DFT results

Mg₂Zn (space group #72) by r2SCAN -> density 3.27 g/cm³, energy above competing phases 3 meV/atom, cohesive energy 1.71 eV/atom, states at Fermi level 0.36 per eV per atom
Ba₂Pd₃Y (space group #115) by r2SCAN -> density 6.61 g/cm³, energy above competing phases 88 meV/atom, cohesive energy 4.03 eV/atom, states at Fermi level 0.50 per eV per atom
Mg₂O₉V₄ (space group #15) by r2SCAN -> density 4.44 g/cm³, energy above competing phases 24 meV/atom, cohesive energy 5.92 eV/atom, states at Fermi level 0.24 per eV per atom
KO₆SnTiY (space group #14) by r2SCAN+rVV10 -> density 5.05 g/cm³, energy above competing phases 9 meV/atom, cohesive energy 6.01 eV/atom
RaZn2As2 (space group I4/mmm) by r2SCAN+rVV10 -> density 7.15 g/cm³, energy above competing phases 6 meV/atom, cohesive energy 3.01 eV/atom
AsO₄Ta (space group #82) by r2SCAN -> density 5.99 g/cm³, energy above competing phases 29 meV/atom
F₁₈Ga₃Li₅Pb (space group #150) by r2SCAN+rVV10 -> density 4.47 g/cm³, energy above competing phases 72 meV/atom, cohesive energy 4.19 eV/atom
PdSe (space group #194) by r2SCAN -> density 8.37 g/cm³, energy above competing phases 90 meV/atom, cohesive energy 3.61 eV/atom, states at Fermi level 0.46 per eV per atom [expt.: PdSe (P42/m): density 7.8 g/cm³]
SeSiZr (space group #139) by r2SCAN+rVV10 -> density 5.70 g/cm³, energy above competing phases 103 meV/atom, cohesive energy 5.63 eV/atom, states at Fermi level 0.17 per eV per atom [expt.: SeSiZr (tetragonal, P4/nmm): density 5.98 g/cm³ (X-ray density)]
Ga₂O₇Si₂ (space group #15) by r2SCAN -> density 4.21 g/cm³, energy above competing phases 27 meV/atom, cohesive energy 5.74 eV/atom
Al₆NiO₁₂Ti (space group #161) by r2SCAN -> density 4.30 g/cm³, energy above competing phases 43 meV/atom, cohesive energy 6.31 eV/atom
BaFe₈O₂₄Sr₁₁ (space group #12) by r2SCAN -> density 5.24 g/cm³, energy above competing phases 11 meV/atom, cohesive energy 5.40 eV/atom